DFT results

| formula | space group | case | method | result |
|---|---|---|---|---|
| B1 ZnSe | - | (001) in-plane biaxial strain of +1% | HSE03 | D(E) averaged from about 0.2 eV below to about 0.2 eV above E_F 0.194 states/eV per atom; average v_F 4.066 10⁵ m/s; E_strain 1.548 meV/atom; half-trace of the in-plane stress tensor (compression negative) 1.237 GPa |
| RuLaSi | No. 129 | - | vdW-DF-cx | D(E) averaged from about 0.2 eV below to about 0.2 eV above E_F 0.741 states/eV per atom |
| Al2Au2CaSr | No. 164 | in the SrCaAu2Ga2 lattice | r²SCAN | D(E) averaged from about 0.2 eV below to about 0.2 eV above E_F 0.566 states/eV per atom; isotropically averaged Drude plasma energy 4.898 eV; basal-plane Drude plasma energy ħω_p 5.557 eV; Drude plasma frequency for light polarized along c 3.198 eV; directionally averaged resistivity–mean free path product 14.48 10⁻¹⁶ Ω m²; ab-plane ρ × λ 11.61 10⁻¹⁶ Ω m² |
| In5ZnCa | No. 123 | - | PBEsol | D(E) averaged from about 0.2 eV below to about 0.2 eV above E_F 0.402 states/eV per atom; Hill-averaged shear modulus G_H 14.86 GPa; polycrystalline Young's modulus (Hill) 40.19 GPa; C11 63.04 GPa; C12 32.83 GPa; C13 36.72 GPa |
| Ti2Ta | No. 65 | - | HSE06 | D(E) averaged from about 0.2 eV below to about 0.2 eV above E_F 1.572 states/eV per atom |
| Ga4Pt2ScSr | No. 38 | - | OFR2 | D(E) averaged from about 0.2 eV below to about 0.2 eV above E_F 0.494 states/eV per atom |
| InAgSc2 | No. 123 | at 1 GPa | revTPSS | D(E) averaged from about 0.2 eV below to about 0.2 eV above E_F 0.854 states/eV per atom; average v_F 2.961 10⁵ m/s |
| TiHf3CN3 | No. 38 | - | PBEsol | D(E) averaged from about 0.2 eV below to about 0.2 eV above E_F 0.297 states/eV per atom |
| 1T-MoTe2 | P-3m1 | on the lattice of VTe2 | LDA | D(E) averaged from about 0.2 eV below to about 0.2 eV above E_F 0.447 states/eV per atom; average v_F 3.797 10⁵ m/s |
| Ga3Ca | No. 221 | - | mTASK | D(E) averaged from about 0.2 eV below to about 0.2 eV above E_F 0.317 states/eV per atom; average v_F 11.72 10⁵ m/s |
| GaAl3N2Bi2 | No. 35 | - | r²SCAN+D3(BJ)+SOC | D(E) averaged from about 0.2 eV below to about 0.2 eV above E_F 0.208 states/eV per atom |
| Ni2PdRhGe2 | No. 99 | - | LDA | D(E) averaged from about 0.2 eV below to about 0.2 eV above E_F 0.378 states/eV per atom |
| Ni2CuMgC | No. 123 | - | r²SCAN | D(E) averaged from about 0.2 eV below to about 0.2 eV above E_F 0.506 states/eV per atom; Hill-averaged shear modulus G_H 70.63 GPa; polycrystalline Young's modulus (Hill) 186.5 GPa; C11 341.5 GPa; C12 110.8 GPa; C13 89.32 GPa |
| Cu4Pd | No. 87 | uniaxial strain ∥ [001]: +2.25%, transverse dimensions constant | OFR2 | D(E) averaged from about 0.2 eV below to about 0.2 eV above E_F 0.327 states/eV per atom; E_strain 4.379 meV/atom; applied uniaxial stress (σ > 0 for tension) 4.720 GPa |
| NbS | No. 187 | (10-10) in-plane biaxial strain of -2% | r²SCAN | D(E) averaged from about 0.2 eV below to about 0.2 eV above E_F 0.575 states/eV per atom; average v_F 5.863 10⁵ m/s; E_strain 14.58 meV/atom; half-trace of the in-plane stress tensor (compression negative) -7.713 GPa |
| SnCu4Au | No. 216 | - | MS1 | D(E) averaged from about 0.2 eV below to about 0.2 eV above E_F 0.342 states/eV per atom |